Computed values

| compound | space group | method | result | measured |
|---|---|---|---|---|
| triclinic perovskite BiNiO3 | - | r2SCAN+U | mass per unit volume 8.87 g/cm³; energy relative to competing phases 26 meV per atom | - |
| tetragonal hafnium arsenide (Hf2As3) | P4/nmm | r2SCAN+rVV10 | mass per unit volume 9.90 g/cm³; energy relative to competing phases 44 meV per atom; E_coh per atom 5.46 eV/atom; N(EF) 0.23 per eV per atom | - |
| trigonal Ti-Ag compound TiAg2 | P-3m1 | optB86b-vdW | mass per unit volume 8.61 g/cm³; energy relative to competing phases 122 meV per atom; N(EF) 0.97 per eV per atom | - |
| cubic Hf-Ta-Re compound Hf2TaRe3 | P4_332 | DFT (r2SCAN) | mass per unit volume 17.12 g/cm³; energy relative to competing phases -12 meV per atom; E_coh per atom 7.65 eV/atom; N(EF) 0.60 per eV per atom | - |
| Li2CrF4 | C2/m | r2SCAN+U | mass per unit volume 2.95 g/cm³; energy relative to competing phases 57 meV per atom | - |
| trigonal TlSbAsO6 | P312 | r2SCAN+rVV10 | mass per unit volume 7.03 g/cm³; energy relative to competing phases 60 meV per atom; E_coh per atom 4.12 eV/atom; N(EF) 0.24 per eV per atom | - |
| hexagonal tungsten nitride (WN2) | P-6m2 | DFT (r2SCAN) | mass per unit volume 12.32 g/cm³; energy relative to competing phases 108 meV per atom; E_coh per atom 6.21 eV/atom | WN2 (phase not stated): density 7.7 g/cm³ (298 K) |
| SiS | Cmc21 | r2SCAN+D4 | mass per unit volume 2.24 g/cm³; energy relative to competing phases 76 meV per atom | SiS (phase not stated): density 1.85 g/cm³ |
| monoclinic MnV2O6 | - | DFT (r2SCAN) | mass per unit volume 4.18 g/cm³; energy relative to competing phases -15 meV per atom; E_coh per atom 5.75 eV/atom | - |
| W2ReC3 | R32 | DFT (r2SCAN) | mass per unit volume 15.94 g/cm³; energy relative to competing phases 41 meV per atom; E_coh per atom 7.82 eV/atom; N(EF) 0.23 per eV per atom | - |
| rhombohedral Ni3Ga2SbO8 | R-3m | DFT (r2SCAN) | mass per unit volume 6.20 g/cm³; energy relative to competing phases 106 meV per atom; E_coh per atom 4.70 eV/atom; N(EF) 0.13 per eV per atom | - |
| CaHf5TiTaCo7Sb8 | R3m | DFT (r2SCAN) | mass per unit volume 9.65 g/cm³; energy relative to competing phases 9 meV per atom; E_coh per atom 5.01 eV/atom; N(EF) 0.08 per eV per atom | - |
| rhombohedral MgSb(BF4)2F3 | R3 | r2SCAN+rVV10 | mass per unit volume 3.40 g/cm³; E_coh per atom 4.88 eV/atom | - |
| trigonal barium calcium phosphide (BaCa2P2) | P-3m1 | r2SCAN+rVV10 | mass per unit volume 3.04 g/cm³; energy relative to competing phases -37 meV per atom; E_coh per atom 4.11 eV/atom | - |
| monoclinic NaYVWO6 | P2_1 | r2SCAN+U | mass per unit volume 6.43 g/cm³ | - |
| Ti3Mn4FeCo4Ge4 | R3m | DFT (r2SCAN) | mass per unit volume 8.13 g/cm³; energy relative to competing phases 163 meV per atom; E_coh per atom 4.40 eV/atom; N(EF) 0.37 per eV per atom | - |
| hexagonal hafnium mercury carbide (Hf2HgC) | P6_3/mmc | DFT (PBEsol) | mass per unit volume 14.04 g/cm³; energy relative to competing phases 18 meV per atom; N(EF) 0.41 per eV per atom | - |
| orthorhombic CaNbO2F | Ama2 | DFT (r2SCAN) | mass per unit volume 4.72 g/cm³; energy relative to competing phases 89 meV per atom; E_coh per atom 6.25 eV/atom | - |
| orthorhombic bismuth manganese gallium oxide (BiMnGaO5) | Pbam | r2SCAN+U | mass per unit volume 7.45 g/cm³; energy relative to competing phases -6 meV per atom | - |
| cubic KBaInMoO6 | F-43m | DFT (r2SCAN) | mass per unit volume 5.90 g/cm³; energy relative to competing phases 45 meV per atom; E_coh per atom 5.13 eV/atom | - |
| NiSiO4 | P-3m1 | r2SCAN+U | mass per unit volume 3.34 g/cm³; energy relative to competing phases 107 meV per atom | - |
| HfZr2O6 | Imma | DFT (r2SCAN) | mass per unit volume 5.92 g/cm³; energy relative to competing phases 43 meV per atom; E_coh per atom 7.58 eV/atom | - |
| orthorhombic rubidium copper tantalum telluride (Rb2CuTaTe4) | Fddd | r2SCAN+rVV10 | mass per unit volume 5.33 g/cm³; E_coh per atom 3.76 eV/atom | - |
| LuInS2 | R-3m | r2SCAN+rVV10 | mass per unit volume 6.09 g/cm³; energy relative to competing phases 51 meV per atom; E_coh per atom 4.93 eV/atom | - |
| rhombohedral SrBiFeTiO6 | R3 | r2SCAN+U | mass per unit volume 6.73 g/cm³; energy relative to competing phases 33 meV per atom | - |
| rhombohedral As2Se3 | R-3m | r2SCAN+D4 | mass per unit volume 5.53 g/cm³; energy relative to competing phases 43 meV per atom | As2Se3 (amorphous, glass): density 4.64 g/cm³ |
| rhombohedral zinc palladium oxide (ZnPdO3) | R3c | r2SCAN+rVV10 | mass per unit volume 7.07 g/cm³; energy relative to competing phases 59 meV per atom; E_coh per atom 3.89 eV/atom | - |
| SrAuSb | P63/mmc | DFT (r2SCAN) | mass per unit volume 7.96 g/cm³; energy relative to competing phases -132 meV per atom; E_coh per atom 3.61 eV/atom; N(EF) 0.03 per eV per atom | - |
| ZnAl2Si4P2S | R3m | DFT (r2SCAN) | mass per unit volume 2.66 g/cm³; energy relative to competing phases 54 meV per atom; E_coh per atom 4.15 eV/atom | - |
| tetragonal beryllium gallium tin nitride (BeGa2SnN4) | I-42m | r2SCAN+rVV10 | mass per unit volume 6.04 g/cm³; energy relative to competing phases 22 meV per atom; E_coh per atom 4.68 eV/atom | - |
| tetragonal yttrium rhodium iridium telluride (Y2RhIrTe2) | I-42d | r2SCAN+rVV10 | mass per unit volume 8.85 g/cm³; energy relative to competing phases 112 meV per atom; E_coh per atom 5.64 eV/atom | - |
| orthorhombic calcium cobalt boride (CaCo2B2) | Fddd | DFT (r2SCAN) | mass per unit volume 5.00 g/cm³; E_coh per atom 5.08 eV/atom; N(EF) 0.204 per eV per atom | - |